Relaxed structures from a DFT study of the Ga vacancy at the P core of the 30° Shockley partial in GaP (F-43m)

They can include metastable forms and reference structures, such as a clean host or a free molecule. Learned potentials proposed many of the starting structures, and made any amorphous part.

The defect in the dipole's cell (Ga287P288, net moment 1 μB), relaxed in r2SCAN:
575
Lattice="20.6184 -18.908 0.9328 19.5518 18.908 -0.8187 0 0 15.4207" pbc="T T T"
P 12.019 9.056 -0.352
Ga 27.619 9.811 -0.266
P 16.525 5.897 -0.184
Ga 25.434 6.666 -0.191
P 18.744 9.038 -0.155
P 25.407 9.025 -0.192
Ga 14.264 9.83 -0.227
P 14.296 12.196 -0.197
Ga 23.275 3.526 -0.094
P 23.215 5.886 -0.143
Ga 18.758 6.676 -0.147
Ga 20.973 9.822 -0.145
P 20.992 12.185 -0.105
Ga 16.54 12.975 -0.121
Ga 23.216 12.972 -0.129
Ga 14.588 0.39 0.039
P 16.613 15.336 -0.034
P 23.301 15.334 -0.027
Ga 18.858 16.136 -0.004
Ga 25.821 -2.745 0.223
Ga 12.444 -2.763 0.304
P 30.43 -3.442 0.386
Ga 10.286 -6.025 0.52
Ga 30.411 -5.828 0.476
P 8.065 -6.754 0.582
P 10.234 -3.681 0.65
Ga 5.97 -2.758 0.718
Ga 32.702 -2.699 0.828
P 6.131 -0.406 0.921
Ga 3.922 0.406 0.987
P 39.664 -0.404 1.075
Ga 37.456 0.399 1.128
P 32.877 -0.353 1.235
P 4.092 2.77 1.169
Ga 6.349 3.547 1.228
P 6.394 5.913 1.32
Ga 33.166 3.601 1.447
P 33.2 5.951 1.483
Ga 8.644 6.678 1.481
Ga 10.897 9.87 1.55
P 10.871 2.68 1.554
P 30.954 2.884 1.613
P 13.13 5.862 1.64
Ga 28.755 6.714 1.616
P 28.74 9.06 1.641
Ga 10.845 0.292 1.652
Ga 13.144 3.479 1.699
P 26.553 5.894 1.727
Ga 15.376 6.659 1.727
P 15.379 9.029 1.712
Ga 24.304 9.808 1.747
P 17.702 2.745 1.825
P 24.396 2.744 1.836
Ga 19.93 3.527 1.842
Ga 26.608 3.532 1.777
P 19.875 5.887 1.788
Ga 22.101 6.668 1.784
P 22.081 9.03 1.779
Ga 17.618 9.815 1.769
P 17.646 12.18 1.808
P 24.31 12.174 1.784
Ga 19.878 12.971 1.83
P 28.886 -0.389 1.88
Ga 24.523 0.385 1.931
P 19.946 15.333 1.914
Ga 22.175 16.138 1.9
P 15.616 -0.404 2.009
P 22.308 -0.404 1.963
Ga 17.831 0.39 1.977
P 18.021 -16.14 2.128
Ga 20.246 -15.344 2.096
P 20.219 -3.543 2.096
Ga 15.762 -2.759 2.116
Ga 22.445 -2.76 2.101
P 20.301 -12.982 2.168
Ga 15.863 -12.184 2.227
Ga 22.532 -12.195 2.178
P 15.866 -9.827 2.248
P 22.55 -9.832 2.201
Ga 18.086 -9.044 2.203
Ga 24.786 -9.047 2.242
P 18.061 -6.685 2.182
P 24.776 -6.684 2.214
Ga 20.285 -5.901 2.165
P 13.556 -3.565 2.207
P 26.97 -3.531 2.192
Ga 29.205 -2.707 2.236
Ga 30.943 0.625 2.243
Ga 13.611 -5.924 2.261
Ga 27.013 -5.892 2.283
P 29.281 -9.85 2.382
Ga 11.42 -9.103 2.377
P 11.412 -6.756 2.412
P 31.538 -6.658 2.438
Ga 6.988 -6.007 2.536
P 9.172 -2.776 2.464
P 7.108 -3.637 2.599
Ga 33.793 -5.905 2.652
P 33.85 -3.544 2.738
Ga 36.118 -2.774 2.833
Ga 7.379 0.385 2.825
P 2.775 -0.403 2.874
Ga 0.567 0.407 2.922
P 36.35 -0.414 3.036
Ga 34.153 0.364 3.133
P 7.491 2.744 3.171
P 34.253 2.755 3.332
P 9.774 5.851 3.441
Ga 32.096 6.711 3.434
Ga 9.757 3.465 3.456
P 29.856 6.011 3.546
Ga 12.009 6.669 3.545
P 12.017 9.049 3.502
Ga 29.884 3.688 3.552
Ga 14.259 9.831 3.628
Ga 27.624 9.789 3.594
P 14.294 2.717 3.668
P 27.722 2.754 3.698
Ga 16.544 3.509 3.727
P 16.506 5.874 3.67
P 23.218 5.882 3.709
Ga 18.744 6.662 3.707
Ga 25.436 6.664 3.661
P 18.736 9.026 3.699
P 25.406 9.021 3.665
Ga 20.966 9.813 3.71
P 14.286 12.199 3.659
P 20.987 12.179 3.746
Ga 16.53 12.974 3.737
Ga 23.212 12.965 3.727
P 12.007 -0.435 3.839
Ga 14.321 0.357 3.844
Ga 27.797 0.371 3.824
P 21.058 2.74 3.777
Ga 23.275 3.523 3.758
P 16.592 15.336 3.829
P 23.293 15.332 3.787
P 18.981 -0.405 3.891
P 25.598 -0.404 3.897
Ga 21.19 0.384 3.88
Ga 18.833 16.135 3.852
P 21.347 -16.134 4.018
Ga 23.588 -15.34 4.029
P 16.881 -3.55 4.042
Ga 19.096 -2.76 4.013
Ga 16.909 -15.348 4.071
P 16.963 -12.983 4.138
P 23.647 -12.978 4.108
Ga 19.185 -12.195 4.103
P 19.197 -9.832 4.128
Ga 21.426 -9.047 4.125
P 21.406 -6.686 4.103
Ga 16.947 -5.906 4.111
Ga 23.638 -5.905 4.126
P 23.579 -3.547 4.052
Ga 12.379 -2.751 4.081
Ga 25.811 -2.754 4.086
Ga 25.889 -12.192 4.169
P 25.916 -9.825 4.184
Ga 14.756 -9.056 4.187
P 14.733 -6.7 4.173
P 28.172 -6.658 4.236
P 30.445 -3.439 4.237
P 12.545 -9.854 4.279
Ga 28.161 -9.036 4.284
Ga 10.253 -6.002 4.327
Ga 30.416 -5.827 4.329
P 10.168 -3.62 4.279
P 8.052 -6.77 4.458
Ga 5.968 -2.764 4.574
Ga 32.739 -2.73 4.671
P 6.153 -0.404 4.702
Ga 31.01 0.621 4.727
Ga 3.918 0.406 4.793
P 39.602 -0.403 4.939
Ga 37.396 0.4 5.008
P 4.089 2.768 5.019
P 33.065 -0.409 5.081
Ga 6.343 3.552 5.088
P 6.392 5.917 5.171
Ga 33.187 3.605 5.284
P 33.207 5.953 5.343
Ga 8.644 6.673 5.335
P 30.989 2.866 5.43
Ga 10.896 9.868 5.404
P 10.921 2.67 5.469
P 13.141 5.875 5.502
Ga 28.751 6.72 5.501
P 28.74 9.062 5.512
Ga 13.167 3.503 5.573
Ga 26.599 3.535 5.614
P 19.871 5.881 5.64
P 26.549 5.896 5.584
Ga 15.383 6.666 5.583
Ga 22.097 6.66 5.636
P 15.382 9.032 5.565
P 22.071 9.019 5.633
Ga 17.619 9.815 5.623
Ga 24.292 9.794 5.603
P 24.285 12.151 5.643
P 29.06 -0.34 5.727
P 17.699 2.74 5.67
P 24.389 2.743 5.692
Ga 19.928 3.521 5.69
P 17.646 12.179 5.659
Ga 19.877 12.969 5.681
Ga 22.175 16.14 5.739
P 15.592 -0.406 5.756
P 22.288 -0.407 5.831
Ga 17.816 0.383 5.771
Ga 24.493 0.384 5.81
P 19.945 15.332 5.755
Ga 15.73 -2.759 5.939
Ga 11.125 0.337 5.934
P 18.005 -16.138 5.987
Ga 20.231 -15.34 5.954
P 20.294 -12.978 6.025
Ga 22.526 -12.188 6.034
P 18.058 -6.685 6.043
Ga 20.282 -5.902 6.024
P 13.515 -3.567 6
P 20.215 -3.545 5.956
P 26.991 -3.513 6.046
Ga 22.44 -2.762 5.959
Ga 15.868 -12.181 6.082
P 15.866 -9.825 6.108
P 22.549 -9.825 6.057
Ga 18.086 -9.043 6.061
Ga 24.787 -9.04 6.1
P 24.782 -6.675 6.07
Ga 13.605 -5.926 6.094
Ga 27.023 -5.879 6.137
Ga 29.234 -2.675 6.085
P 29.282 -9.855 6.235
Ga 11.417 -9.099 6.21
P 11.405 -6.751 6.216
P 31.535 -6.659 6.295
Ga 6.944 -5.992 6.402
Ga 9.127 -2.89 6.377
Ga 33.788 -5.905 6.516
P 6.939 -3.644 6.485
P 33.838 -3.541 6.616
Ga 36.101 -2.762 6.7
P 2.758 -0.399 6.689
Ga 0.559 0.406 6.748
Ga 7.058 0.414 6.732
P 36.282 -0.399 6.933
P 9.134 -0.598 7.048
P 7.455 2.743 7.028
Ga 34.068 0.422 7.055
P 34.24 2.788 7.201
Ga 9.754 3.468 7.324
P 9.763 5.853 7.3
Ga 32.088 6.721 7.291
Ga 29.892 3.584 7.389
P 29.872 5.943 7.396
Ga 12.006 6.672 7.402
P 12.016 9.051 7.358
Ga 27.617 9.819 7.448
P 14.358 2.744 7.527
P 27.704 2.771 7.545
P 16.526 5.897 7.525
Ga 25.433 6.664 7.519
P 25.407 9.022 7.52
Ga 14.262 9.828 7.482
P 14.293 12.194 7.512
Ga 27.873 0.418 7.619
P 21.053 2.74 7.631
Ga 16.583 3.539 7.582
Ga 23.273 3.524 7.614
P 23.214 5.883 7.565
Ga 18.758 6.673 7.563
P 18.738 9.033 7.555
Ga 20.965 9.813 7.566
P 20.972 12.174 7.604
Ga 16.537 12.973 7.589
Ga 23.191 12.957 7.584
P 18.932 -0.4 7.735
P 25.656 -0.392 7.725
Ga 14.6 0.395 7.714
Ga 21.153 0.381 7.734
P 16.608 15.334 7.675
P 23.22 15.318 7.66
Ga 18.851 16.136 7.706
P 12.443 -0.441 7.756
P 21.342 -16.135 7.868
Ga 16.907 -15.343 7.935
Ga 23.579 -15.336 7.879
P 16.85 -3.54 7.885
P 23.585 -3.539 7.905
Ga 19.073 -2.756 7.861
Ga 25.819 -2.744 7.934
P 16.961 -12.979 7.998
P 23.644 -12.975 7.958
Ga 19.184 -12.191 7.962
Ga 25.887 -12.195 8.024
P 19.198 -9.829 7.986
P 25.915 -9.826 8.039
Ga 14.743 -9.048 8.042
Ga 21.426 -9.044 7.982
P 14.712 -6.688 8.027
P 21.409 -6.683 7.959
Ga 16.93 -5.899 7.964
Ga 23.641 -5.898 7.981
Ga 12.48 -2.801 7.965
P 12.524 -9.83 8.14
Ga 28.16 -9.039 8.138
P 28.169 -6.661 8.092
P 30.432 -3.442 8.097
Ga 10.309 -6.062 8.179
Ga 30.412 -5.829 8.186
P 10.339 -3.746 8.16
P 8.067 -6.747 8.301
Ga 5.866 -2.785 8.433
Ga 32.705 -2.699 8.54
P 5.907 -0.411 8.584
Ga 3.761 0.429 8.672
P 39.649 -0.404 8.794
Ga 37.446 0.398 8.843
P 32.882 -0.354 8.948
P 4.061 2.779 8.878
Ga 6.331 3.552 8.945
P 6.384 5.915 9.031
Ga 33.167 3.605 9.162
P 33.198 5.957 9.202
Ga 8.639 6.675 9.194
P 9.216 -0.601 9.317
P 10.982 2.71 9.304
P 30.955 2.883 9.325
Ga 28.755 6.724 9.329
Ga 10.897 9.869 9.26
Ga 13.211 3.538 9.419
P 13.16 5.901 9.354
P 26.554 5.898 9.439
Ga 15.399 6.683 9.439
P 15.388 9.045 9.423
P 28.74 9.072 9.355
P 17.714 2.75 9.533
P 24.394 2.746 9.546
Ga 19.938 3.531 9.55
Ga 26.607 3.535 9.488
P 19.88 5.89 9.498
Ga 22.104 6.669 9.494
P 22.079 9.029 9.489
Ga 17.625 9.824 9.481
Ga 24.3 9.809 9.456
P 17.646 12.186 9.52
P 24.3 12.168 9.49
Ga 19.876 12.972 9.544
P 28.888 -0.388 9.591
Ga 11.311 0.384 9.623
Ga 24.517 0.387 9.639
P 19.935 15.334 9.629
Ga 22.16 16.137 9.62
P 15.643 -0.397 9.694
P 22.3 -0.401 9.668
Ga 17.85 0.394 9.671
P 18.014 -16.14 9.839
Ga 20.236 -15.341 9.809
P 20.206 -3.539 9.804
Ga 15.763 -2.755 9.824
Ga 22.436 -2.758 9.809
P 20.296 -12.979 9.88
Ga 15.862 -12.179 9.939
Ga 22.527 -12.191 9.89
P 22.548 -9.828 9.912
Ga 18.082 -9.04 9.915
P 18.053 -6.68 9.893
P 24.774 -6.681 9.925
Ga 20.278 -5.898 9.876
P 13.559 -3.56 9.912
P 26.97 -3.529 9.902
Ga 29.206 -2.706 9.947
P 15.861 -9.821 9.961
Ga 24.783 -9.042 9.954
Ga 13.605 -5.918 9.969
Ga 27.012 -5.889 9.992
Ga 9.2 -2.882 10.041
Ga 30.946 0.624 9.955
P 29.28 -9.852 10.091
Ga 11.413 -9.071 10.096
P 11.398 -6.718 10.129
P 31.539 -6.658 10.149
Ga 6.96 -5.959 10.241
P 6.987 -3.608 10.296
Ga 33.794 -5.906 10.363
Ga 7.229 0.394 10.378
P 33.854 -3.544 10.451
Ga 36.125 -2.774 10.549
P 2.747 -0.404 10.609
Ga 0.55 0.406 10.651
P 36.355 -0.415 10.759
Ga 34.157 0.363 10.849
P 7.507 2.72 10.851
P 34.254 2.754 11.045
P 9.774 5.854 11.148
Ga 32.091 6.733 11.15
Ga 9.789 3.465 11.166
P 12.019 9.056 11.214
Ga 29.885 3.692 11.263
P 29.856 6.017 11.257
Ga 12.014 6.677 11.257
Ga 14.263 9.837 11.34
Ga 27.63 9.836 11.299
P 14.351 2.754 11.387
P 27.722 2.757 11.408
Ga 16.584 3.537 11.442
P 16.528 5.897 11.382
P 23.224 5.891 11.42
Ga 18.76 6.677 11.419
Ga 25.442 6.68 11.372
P 18.746 9.038 11.41
P 25.416 9.04 11.373
Ga 20.974 9.823 11.421
P 14.289 12.204 11.372
Ga 23.217 12.976 11.435
Ga 27.795 0.374 11.533
P 21.062 2.745 11.489
Ga 23.279 3.53 11.469
P 20.993 12.186 11.458
Ga 16.534 12.978 11.452
P 16.602 15.339 11.547
P 23.286 15.34 11.511
P 12.272 -0.412 11.636
P 18.981 -0.398 11.602
P 25.595 -0.402 11.606
Ga 14.49 0.402 11.593
Ga 21.191 0.387 11.59
Ga 18.847 16.136 11.578
P 21.338 -16.134 11.73
Ga 23.574 -15.335 11.744
Ga 19.089 -2.755 11.728
Ga 16.91 -15.348 11.785
P 16.963 -12.982 11.85
P 23.642 -12.974 11.82
Ga 19.185 -12.193 11.817
P 19.196 -9.83 11.839
Ga 21.425 -9.045 11.837
P 21.403 -6.684 11.812
Ga 16.94 -5.9 11.824
Ga 23.636 -5.902 11.837
P 16.87 -3.542 11.762
P 23.575 -3.544 11.76
Ga 12.431 -2.765 11.828
Ga 25.808 -2.752 11.795
Ga 25.884 -12.189 11.88
P 25.915 -9.822 11.893
Ga 14.751 -9.044 11.901
P 14.723 -6.688 11.889
P 28.172 -6.655 11.944
P 30.446 -3.438 11.947
P 12.534 -9.825 12.001
Ga 28.159 -9.032 11.992
Ga 10.259 -5.88 12.048
Ga 30.417 -5.826 12.039
P 10.222 -3.496 12.087
P 8.068 -6.716 12.153
Ga 5.96 -2.768 12.271
Ga 32.74 -2.73 12.382
P 6.223 -0.409 12.392
Ga 31.01 0.621 12.438
Ga 3.98 0.399 12.491
P 39.619 -0.404 12.678
Ga 37.408 0.399 12.733
P 4.097 2.766 12.717
P 33.064 -0.41 12.793
Ga 6.35 3.54 12.775
P 6.396 5.909 12.869
Ga 33.187 3.607 12.993
P 33.208 5.956 13.049
Ga 8.642 6.685 13.035
P 30.989 2.867 13.14
Ga 10.897 9.872 13.115
P 10.955 2.71 13.168
P 13.156 5.895 13.212
Ga 28.752 6.732 13.207
P 28.739 9.078 13.214
Ga 13.19 3.528 13.277
Ga 26.6 3.541 13.324
P 26.551 5.904 13.294
Ga 15.395 6.681 13.293
Ga 22.106 6.672 13.348
P 15.391 9.045 13.277
P 22.084 9.034 13.344
Ga 17.628 9.825 13.334
Ga 24.305 9.816 13.311
P 29.059 -0.34 13.435
P 17.713 2.749 13.391
P 24.39 2.747 13.403
Ga 19.938 3.531 13.407
P 19.881 5.891 13.353
P 17.657 12.188 13.372
P 24.31 12.177 13.35
Ga 19.89 12.978 13.395
P 15.643 -0.4 13.519
P 22.286 -0.403 13.544
Ga 17.852 0.392 13.508
Ga 24.492 0.387 13.521
P 19.975 15.34 13.482
Ga 22.216 16.144 13.472
Ga 11.173 0.373 13.567
P 18.008 -16.139 13.7
Ga 20.235 -15.342 13.67
P 20.296 -12.98 13.738
Ga 22.528 -12.189 13.749
Ga 20.281 -5.9 13.735
P 20.216 -3.542 13.667
Ga 15.741 -2.755 13.682
Ga 22.44 -2.759 13.67
Ga 15.869 -12.179 13.792
P 15.866 -9.822 13.818
P 22.55 -9.826 13.768
Ga 18.086 -9.041 13.772
Ga 24.787 -9.04 13.811
P 18.058 -6.682 13.752
P 24.782 -6.675 13.779
Ga 13.604 -5.913 13.82
Ga 27.022 -5.878 13.846
P 13.522 -3.558 13.769
P 26.991 -3.513 13.754
Ga 29.233 -2.675 13.794
P 29.281 -9.846 13.941
Ga 11.405 -9.048 13.933
P 11.383 -6.683 13.949
P 31.536 -6.656 14.006
Ga 6.971 -5.944 14.102
Ga 33.789 -5.903 14.228
P 7.006 -3.59 14.182
Ga 9.182 -2.728 14.154
P 33.839 -3.54 14.328
Ga 36.103 -2.763 14.414
P 2.853 -0.396 14.422
Ga 7.244 0.402 14.423
Ga 0.625 0.401 14.473
P 36.282 -0.399 14.648
P 7.463 2.757 14.719
P 9.349 -0.471 14.758
Ga 34.068 0.422 14.766
P 34.241 2.787 14.909
Ga 9.734 3.501 14.999
P 9.762 5.878 14.995
Ga 32.087 6.72 14.993
Ga 29.891 3.585 15.096
P 29.871 5.944 15.101
Ga 12.005 6.678 15.109
P 14.347 2.738 15.241
Ga 27.873 0.418 15.328
P 21.056 2.742 15.347
P 27.704 2.771 15.253
Ga 16.573 3.539 15.297
P 25.656 -0.392 15.435
P 12.42 -0.422 15.468
P 18.943 -0.399 15.47
Ga 21.161 0.383 15.456
P 21.361 -16.138 15.578
Ga 16.909 -15.344 15.645
Ga 23.6 -15.348 15.59
P 16.868 -3.544 15.61
P 23.587 -3.539 15.614
Ga 19.086 -2.755 15.58
P 16.963 -12.98 15.706
P 23.653 -12.983 15.669
Ga 19.186 -12.193 15.673
Ga 25.896 -12.203 15.729
P 19.201 -9.83 15.694
P 25.918 -9.832 15.747
Ga 21.429 -9.044 15.692
P 14.717 -6.691 15.741
P 21.411 -6.684 15.667
Ga 16.936 -5.902 15.678
Ga 23.643 -5.899 15.691
P 12.526 -9.831 15.838
Ga 14.746 -9.05 15.754
Ga 28.16 -9.038 15.847
P 28.169 -6.66 15.802
